With PBEsol ΔSCF on r²SCAN+rVV10 geometries, we obtain for an F atom (bonded to Mo, and to Cu of the surface; one of 3 alike) of intact adsorbed MoF6 on bare Cu(111) surface (surface concentration Γ = 1.14 nm⁻²) (remark: not checked against measurements) a core-level F 1s binding-energy shift (relative to F bonded to Mo in gaseous MoF6, after adding the adsorbate-free surface's work function) of -4.28 eV.
Calculations on the complex formed by F at an interstitial site and F at an interstitial site in 4H-silicon carbide (P6<sub>3</sub>mc) (4H polytype, charge 0, atom: F with 3 Si at 1.84 to 2.06 Å, 1 F at 2.13 Å and 5 C at 2.31 to 2.34 Å, part of the defect) with PBEsol ΔSCF on r²SCAN geometries (remark: such values missed their lab check, which had only other elements) yield a core-level F 1s binding-energy shift (relative to F on C's site at charge +1) of -1.93 eV.
With r²SCAN ΔSCF on r²SCAN+rVV10 geometries, we obtain for an F atom (in C5H6F3O2; bonded to C; one of 3 alike) of reacted trifluoroacetylacetone (enol) (turned into C5H6F3O2 (with H from the slab, on Si)) on hydrogen-passivated Si(100)-2×1 surface with a single H on every dimer atom (surface concentration Γ = 0.85 nm⁻²) (remark: not checked against measurements; other products may be lower) a core-level F 1s binding-energy shift (relative to F bonded to C in gaseous Htfac) of -1.67 eV, an initial-state part of the F 1s shift (relative to F bonded to C in gaseous Htfac) of -0.11 eV and a final-state (screening) part of the F 1s shift (relative to F bonded to C in gaseous Htfac) of -1.56 eV.
Calculations on an F atom (bonded to Ti of the surface) of reacted hexafluoroacetylacetone (enol) (split into C5H2F5O2 (on Ti) and F (on Ti)) on bare TiN(100) (coverage 0.86 per nm²) with r²SCAN ΔSCF on r²SCAN+rVV10 geometries (remark: not checked against measurements; other products may be lower) yield a core-level F 1s binding-energy shift (relative to F bonded to C in gaseous Hhfac, 1.34 Å from its heavy neighbour, after adding the adsorbate-free surface's work function) of -7.86 eV, an initial-state part of the F 1s shift (relative to F bonded to C in gaseous Hhfac, 1.34 Å from its heavy neighbour, after adding the adsorbate-free surface's work function) of -4.33 eV and a final-state (screening) part of the F 1s shift (relative to F bonded to C in gaseous Hhfac, 1.34 Å from its heavy neighbour, after adding the adsorbate-free surface's work function) of -3.53 eV.
Calculations on an F atom (in F5W; bonded to W; F-W 1.92 Å) of the adsorbed product of the step N-H* + WF6 → N-WF5* + HF on β-Si<sub>3</sub>N<sub>4</sub>(0001) slab terminated by 6.0 NH<sub>2</sub> and 6.0 NH per square nanometer of surface (surface concentration Γ = 0.67 nm⁻²) with r²SCAN ΔSCF on r²SCAN+rVV10 geometries (remark: not checked against measurements; the product may have lower forms; less sure, as electrons probably drifted into a level that the hole pulls down) yield a core-level F 1s binding-energy shift (relative to F bonded to W in gaseous WF6) of -6.14 eV and a final-state (screening) part of the F 1s shift (relative to F bonded to W in gaseous WF6) of -1.16 eV.
Calculations on the complex formed by an Al atom occupying a Hf lattice site and a F atom occupying an O lattice site in ordered Hf<sub>0.5</sub>Zr<sub>0.5</sub>O<sub>2</sub> (Pc) (polar orthorhombic phase, Hf and Zr in alternate (001) planes, charge 0, on the O site with 2 Hf at 2.04 to 2.13 Å and 1 Zr at 2.17 Å, atom: F with 1 Al at 1.99 Å, 1 Hf at 2.39 Å, 1 Zr at 2.44 Å and 1 O at 2.54 Å, part of the defect) with PBEsol ΔSCF on r²SCAN geometries (remark: such values missed their lab check, which had only other elements) yield a core-level F 1s binding-energy shift (relative to F on O's site at charge +1) of -0.79 eV.
Calculations on the complex formed by a Ga-site vacancy and F at an interstitial site in hexagonal gallium nitride (charge -2, atom: F with 1 N at 1.47 Å, part of the defect) with r²SCAN ΔSCF (remark: such values missed their lab check, which had only other elements) yield a core-level F 1s binding-energy shift (relative to F on N's site at charge +2) of -2.83 eV, an initial-state part of the F 1s shift (relative to F on N's site at charge +2) of -2.74 eV and a final-state (screening) part of the F 1s shift (relative to F on N's site at charge +2) of -0.09 eV.
With RPBE ΔSCF on r²SCAN+rVV10 geometries, we obtain for an F atom (bonded to Si) of intact adsorbed SiF4 on bare Mo(110) (coverage 0.89 per nm²) (remark: not checked against measurements; at best metastable, as a reacted form is lower) a core-level F 1s binding-energy shift (relative to F bonded to Si in gaseous SiF4, after adding the adsorbate-free surface's work function) of -4.06 eV.
With r²SCAN ΔSCF on r²SCAN+rVV10 geometries, we obtain for an F atom (bonded to 2 Ru of the surface) of reacted hexafluorobutadiene (split into F (on Ru) and C4F5 (on O and Ru)) on O(2×2)/Ru(0001) surface with hcp-site O at 1/4 ML coverage (surface concentration Γ = 0.99 nm⁻²) (remark: not checked against measurements; other products may be lower) a core-level F 1s binding-energy shift (relative to F bonded to C in gaseous C4F6, 1.31 Å from its heavy neighbour, after adding the adsorbate-free surface's work function) of -6.68 eV, an initial-state part of the F 1s shift (relative to F bonded to C in gaseous C4F6, 1.31 Å from its heavy neighbour, after adding the adsorbate-free surface's work function) of -2.47 eV and a final-state (screening) part of the F 1s shift (relative to F bonded to C in gaseous C4F6, 1.31 Å from its heavy neighbour, after adding the adsorbate-free surface's work function) of -4.21 eV.
Calculations on an F atom (bonded to C, and to Ti of the surface; F-C 1.33 Å, F-surface Ti 2.41 Å) of intact adsorbed hexafluorobutadiene on clean C54-TiSi<sub>2</sub>(001) (surface concentration Γ = 0.64 nm⁻²) with r²SCAN ΔSCF on r²SCAN+rVV10 geometries (remark: not checked against measurements; the thin slab distorts; the surface is metastable, as it has a lower form; at best metastable, as a reacted form is lower) yield a core-level F 1s binding-energy shift (relative to F bonded to C in gaseous C4F6, 1.31 Å from its heavy neighbour, after adding the adsorbate-free surface's work function) of -1.84 eV, an initial-state part of the F 1s shift (relative to F bonded to C in gaseous C4F6, 1.31 Å from its heavy neighbour, after adding the adsorbate-free surface's work function) of 0.75 eV and a final-state (screening) part of the F 1s shift (relative to F bonded to C in gaseous C4F6, 1.31 Å from its heavy neighbour, after adding the adsorbate-free surface's work function) of -2.59 eV.
With RPBE ΔSCF on r²SCAN+rVV10 geometries, we obtain for an F atom (in F4W; bonded to W, and to Al of the surface) of reacted WF6 (split into F4W (on Al and Ru) and 2 × F (on Al and Ru)) on bare RuAl(110) surface (surface concentration Γ = 1.00 nm⁻²) (remark: not checked against measurements; other products may be lower) a core-level F 1s binding-energy shift (relative to F bonded to W in gaseous WF6, after adding the adsorbate-free surface's work function) of -3.45 eV.
With r²SCAN ΔSCF on r²SCAN+rVV10 geometries, we obtain for an F atom (bonded to Xe) of intact adsorbed XeF2 on hydroxylated m-HfO<sub>2</sub>(-111) slab with 2.3 singly coordinated and 2.3 bridge-bonded OH groups per nm² of surface (surface concentration Γ = 0.76 nm⁻²) (remark: not checked against measurements; at best metastable, as a reacted form is lower; less sure, as electrons probably drifted into a level that the hole pulls down) a core-level F 1s binding-energy shift (relative to F bonded to Xe in gaseous XeF2) of -1.08 eV and a final-state (screening) part of the F 1s shift (relative to F bonded to Xe in gaseous XeF2) of -1.90 eV.
With PBEsol ΔSCF on r²SCAN+rVV10 geometries, we obtain for an F atom (bonded to Mo; F-Mo 1.82 Å; one of 4 alike) of intact adsorbed MoF6 on F-terminated amorphous Al<sub>2</sub>O<sub>3</sub> (7.2 F nm⁻²) (surface concentration Γ = 0.90 nm⁻²) (remark: not checked against measurements; one small patch, and a learned potential made the glass; the surface is metastable, as it has a lower form; at best metastable, as a reacted form is lower; less sure, as electrons probably drifted into a level that the hole pulls down) a core-level F 1s binding-energy shift (relative to F bonded to Mo in gaseous MoF6) of -0.23 eV.
With r²SCAN ΔSCF, we obtain for the complex formed by an Al atom occupying a Sn lattice site and a F atom occupying an O lattice site in rutile tin dioxide (charge 0, atom: F with 2 Sn at 2.17 Å, 1 Al at 2.25 Å and 5 O at 2.62 to 2.80 Å, part of the defect) (remark: such values missed their lab check, which had only other elements) a core-level F 1s binding-energy shift (relative to F on O's site at charge +1) of -0.86 eV, an initial-state part of the F 1s shift (relative to F on O's site at charge +1) of -0.88 eV and a final-state (screening) part of the F 1s shift (relative to F on O's site at charge +1) of 0.02 eV.
Calculations on an F atom (in C4F6; bonded to C; F-C 1.34 Å; one of 2 alike) of reacted octafluorocyclobutane (split into C4F6 (on Ta) and 2 × F (on Ta)) on bare cubic TaN(100), distorted (coverage 0.65 per nm²) with r²SCAN ΔSCF on r²SCAN+rVV10 geometries (remark: not checked against measurements; the thin slab distorts; the surface is metastable, as it has a lower form; the slab is probably too thin, so it may be 0.4 eV off; other products may be lower) yield a core-level F 1s binding-energy shift (relative to F bonded to C in gaseous C4F8, after adding the adsorbate-free surface's work function) of -2.53 eV, an initial-state part of the F 1s shift (relative to F bonded to C in gaseous C4F8, after adding the adsorbate-free surface's work function) of -0.22 eV and a final-state (screening) part of the F 1s shift (relative to F bonded to C in gaseous C4F8, after adding the adsorbate-free surface's work function) of -2.31 eV.
With HSE06 ΔSCF on r²SCAN geometries, we obtain for the complex formed by a F atom occupying an O lattice site and an O-site vacancy in rocksalt magnesium oxide (charge +1, atom: F with 6 Mg at 2.16 to 2.25 Å, part of the defect) (remark: such values missed their lab check, which had only other elements) a core-level F 1s binding-energy shift (relative to F on O's site at charge +1) of -0.25 eV.